Computed values

copper niobium oxide (Cu2Nb8O21) in #12 by DFT (r2SCAN) => density 5.87 g/cm³, energy above competing phases 12 meV/atom, cohesive energy 6.48 eV/atom
Y10Pb4C3 in I4/mmm by DFT (r2SCAN) => density 6.89 g/cm³, energy above competing phases 0 meV/atom, cohesive energy 5.17 eV/atom, states at Fermi level 0.38 per eV per atom
TiCoNi2 in Amm2 by DFT (PBEsol) => density 8.30 g/cm³, energy above competing phases 18 meV/atom, states at Fermi level 0.75 per eV per atom
potassium thiotellurite (K2TeS3) in #14 by r2SCAN+rVV10 => density 2.71 g/cm³, energy above competing phases -57 meV/atom, cohesive energy 3.14 eV/atom
scandium rhodium carbide (Sc15RhC8) in #156 by DFT (r2SCAN) => density 3.44 g/cm³, energy above competing phases 132 meV/atom, cohesive energy 5.79 eV/atom, states at Fermi level 0.33 per eV per atom
Ni-Pt-Cu compound Ni47PtCu16 in #139 by DFT (r2SCAN) => density 9.55 g/cm³, energy above competing phases 61 meV/atom, cohesive energy 4.43 eV/atom, states at Fermi level 0.82 per eV per atom
La4SiO2 in #63 by r2SCAN+rVV10 => density 6.52 g/cm³, energy above competing phases 58 meV/atom, cohesive energy 5.91 eV/atom, states at Fermi level 0.43 per eV per atom
Cu4TeSe3 in Pmn21 by r2SCAN+rVV10 => density 6.16 g/cm³, energy above competing phases 38 meV/atom, cohesive energy 3.52 eV/atom, states at Fermi level 0.68 per eV per atom
Ba-Ca-Bi compound BaCaBi in #139 by r2SCAN+rVV10 => density 5.76 g/cm³, cohesive energy 3.19 eV/atom, states at Fermi level 0.302 per eV per atom
barium hafnium oxide (Ba2HfO4) in #139 by r2SCAN+rVV10 => density 7.41 g/cm³, energy above competing phases -9 meV/atom, cohesive energy 6.71 eV/atom
Ca-Zn-Sn compound CaZnSn in #194 by DFT (r2SCAN) => density 4.96 g/cm³, energy above competing phases 24 meV/atom, cohesive energy 2.82 eV/atom, states at Fermi level 0.09 per eV per atom
TbFe6Sn6 in Cmcm by DFT (r2SCAN) => density 8.80 g/cm³, energy above competing phases 70 meV/atom, states at Fermi level 0.36 per eV per atom
hafnium germanide (Hf5Ge3) in #140 by DFT (r2SCAN) => density 12.16 g/cm³, energy above competing phases 68 meV/atom, cohesive energy 6.11 eV/atom, states at Fermi level 0.89 per eV per atom
magnesium zirconium tin silicide (MgZr30Sn18Si5) in #166 by DFT (r2SCAN) => density 7.25 g/cm³, energy above competing phases 8 meV/atom, cohesive energy 5.44 eV/atom, states at Fermi level 0.52 per eV per atom
lithium tantalum silicide (LiTa11Si24) in #5 by DFT (PBEsol) => density 8.64 g/cm³, energy above competing phases 26 meV/atom, states at Fermi level 0.27 per eV per atom
strontium silver phosphide (SrAgP) in #194 by DFT (r2SCAN) => density 5.37 g/cm³, energy above competing phases -56 meV/atom, cohesive energy 3.57 eV/atom
Mg3O2(OH)2 in #164 by r2SCAN+rVV10 => density 3.03 g/cm³, energy above competing phases 18 meV/atom, cohesive energy 4.78 eV/atom
Mn-Pd-In compound Mn2Pd5In in #55 by DFT (r2SCAN) => density 10.14 g/cm³, energy above competing phases 1 meV/atom, cohesive energy 4.20 eV/atom, states at Fermi level 0.22 per eV per atom
LaSc3Te6 in P21/m by DFT (r2SCAN) => density 5.67 g/cm³, energy above competing phases 36 meV/atom, cohesive energy 4.48 eV/atom
zirconium titanium nitride (Zr3TiN4) in #221 by DFT (r2SCAN) => density 6.80 g/cm³, cohesive energy 7.00 eV/atom, states at Fermi level 0.371 per eV per atom
yttrium zirconium nitride (YZr5N4) in #12 by DFT (PBEsol) => density 6.75 g/cm³, states at Fermi level 0.47 per eV per atom
Mg-Ir-Sn compound Mg2IrSn in #194 by DFT (PBEsol) => density 7.86 g/cm³, energy above competing phases -89 meV/atom, states at Fermi level 0.38 per eV per atom
lanthanum carbide (LaC) in #139 by DFT (r2SCAN) => density 6.12 g/cm³, cohesive energy 5.53 eV/atom, states at Fermi level 0.671 per eV per atom
erbium ruthenium germanide (Er2Ru3Ge5) in #72 by DFT (r2SCAN) => density 9.62 g/cm³, energy above competing phases -39 meV/atom, states at Fermi level 0.14 per eV per atom